Calculated properties

Q: What does r2SCAN meta-GGA give for a defect pair of hydrogen in an interstitial position and hydrogen in an interstitial position in alpha-tin(II) oxide (P4/nmm) (charge +2, C1 symmetry, local vibrational mode: the 6th highest of 6, a bend or wag of H across its bond to O) (remark: the structure may be metastable in r2SCAN)?
A: The fractional contribution to the mode's kinetic energy from the defect hydrogen atom whose nearest oxygen neighbour is closer is 0.96, the fractional contribution to the kinetic energy of the mode from one oxygen atom located 0.98 Å from the defect hydrogen is 0.02 and the vibration angle from the c-axis for the defect H atom that is closer to its nearest O neighbor is 68 deg.

Task: estimate the HSE06 ΔSCF on r2SCAN+rVV10 geometries result for an O atom (in C2H3O2; bonded to C, and to Zn of the surface; one of 2 alike) of reacted acetic acid (split into C2H3O2 (on Zn) and H (on O)) on adsorbate-free wurtzite-type ZnO(10-10) (coverage 0.75 per nm²) (remark: not checked against measurements; other products may be lower).
Answer: O 1s BE shift (reference: O attached to C in AcOH vapor) -1.24 eV

Q: What does PBE0-D3(BJ) on r2SCAN+rVV10 geometries give for the reaction Si-O + HBr → Si-Br + H-O of one molecule with one Si-O bond in Hf2Si2O5N2 (amorphous) (at one 1.6 Å bond picked for a low transition state and for a low product, with the attacked Si bonded to 3 O and 1 N, and the leaving O to 1 Si and 1 Hf at an angle of 137° to the bond) (remark: a learned potential made the glass; the attacked bond doesn't fully break)?
A: The calculated zone-centre energy gap of the cell at the product geometry is 4.96 eV.

Task: estimate the r2SCAN meta-GGA result for cleavage fracture on a (100) plane decorated with Mg_Mo substitutional defects in Mo (molybdenum) (Im-3m) (2.52 Mg per nm² or 1 per 4 primitive cells of the plane, neutral cell, cut between atomic planes 1.58 Å apart) (remark: r2SCAN probably overstates the clean faces' magnetism).
Answer: rigid decohesion energy at an opening of 0.25 Å 0.402 J/m², rigid decohesion energy at an opening of 0.45 Å 1.058 J/m², rigid decohesion energy at an opening of 0.61 Å 1.661 J/m², rigid decohesion energy at an opening of 0.65 Å 1.814 J/m², rigid decohesion energy at an opening of 0.9 Å 2.739 J/m² and rigid decohesion energy at an opening of 1.4 Å 4.219 J/m²

Q: What does RPBE on r2SCAN geometries give for Rh migration by the vacancy mechanism in NbN (P-6m2) (on N's site, paired with a vacancy of N) (remark: the same calculation in r2SCAN missed its lab check; an upper bound)?
A: The extrinsic diffusion activation energy (fixed vacancy concentration) is 2.24 eV.

Task: estimate the binary-encounter-Bethe (BEB) theory on G0W0 levels//ωB97X-D3(BJ) result for gaseous GaMe(NiPr2) (name: (diisopropylamido)(methyl)gallium) (remark: not checked against measurements).
Answer: electron impact energy at maximum σ_ion 72 eV

Task: estimate the DLPNO-CCSD(T)/CBS//B3LYP-D4 plus ωB97M-V/SMD solvation result for the aqueous cleavage of the Si-H bond of SiH(SiH3)2-H (a cluster model of silicon) by HF (no further explicit waters, etchant at 1 mol/L, direct path with no adduct) (remark: this method missed its lab check; the change with temperature is unreliable).
Answer: log10 of the per-bond transition state theory rate in s⁻¹ at 80 °C in 1 M etchant -15.1

Q: What does r2SCAN+rVV10 give for a surface O atom (bonded to 2 La, and to Zr of the adsorbate; 0.1 Å below the adsorbate-free surface's top heavy atom) beside the adsorbed product of the step O-H* + O-Zr(C5H5)(NMe2)2* → (O)2Zr(C5H5)(NMe2)* + HNMe2 (earlier: ZrCp(NMe2)3 binds at O-H and loses NMe2 as HNMe2) on hexagonal La2O3(0001) hydroxylated to 10.0 OH groups/nm² (coverage 0.83 per nm²) (remark: one of several forms of this termination; the surface is metastable, as it has a lower form; the product may have lower forms)?
A: The bonded O–La distance is 2.46 angstrom and the r(O_surf–Zr_ads) is 1.97 angstrom.

Task: estimate the rev-vdW-DF2 result for the band of the C-H stretch of CH3 bonded to N (the higher in wavenumber of 2 such; one mode per cell) at the reacting site after the step Hf(NEtMe)4 → Hf(NEtMe)3* + NEtMe* on clean germanium (100) surface with p(2×2) dimer buckling (1.3 nm² cell) (remark: not checked against measurements; the product may have lower forms).
Answer: infrared intensity per cell for polarization perpendicular to the surface 2.9 km/mol

Task: estimate the HSE06 hybrid DFT result for a substitutional selenium impurity at the oxygen site in monoclinic zirconium(IV) oxide (charge -1, spin 1/2, on the O site with 3 Zr at a mean 2.09 Å, about C1 symmetry, nucleus: Zr with 7 O at 2.06 to 2.31 Å, 5.59 Å from the atom with the most spin) (remark: not checked against measurements).
Answer: C_Q(⁹¹Zr) -25.8 MHz and asymmetry parameter η 0.33

Q: What does RPBE//rev-vdW-DF2 give for the reaction Co(tmeda)Cl2* → Co(tmeda)Cl* + Cl* on Co/Si-terminated CoSi(100) precovered with 14.1 Si per nm² (1.56 nm² cell, tmeda: tetramethylethylenediamine) (remark: the surface itself rearranges; the top lies below the separated reactants or products)?
A: The transition-state level on the energy profile, with the gas-phase reactant as zero is -0.14 eV.

Task: estimate the HSE06 on r2SCAN geometries result for an In atom (with a share of the trapped electrons; neighbours O at 2.12, 2.15, 2.18 and 2.29 Å; nearest metal Ga at 2.66 Å; 1.68 Å from the defect) at an O vacancy with one H 3.4 Å away (charge -1; as H on metal; the missing O was bonded to 3 In and 1 Zn; the metals nearest to the vacant site are Ga at 1.6 Å, In at 1.7 Å, In at 2.4 Å, Zn at 3.0 Å and In at 3.6 Å) in amorphous In-Ga-Zn oxide (In:Ga:Zn = 2:1:1) (remark: such values missed their lab check, which had only other elements; a learned potential made the glass; metals trap two of the electrons, and in HSE06 such forms are almost never as stable as charge +1).
Answer: C_Q(¹¹⁵In) -223 MHz and electric field gradient asymmetry parameter 0.52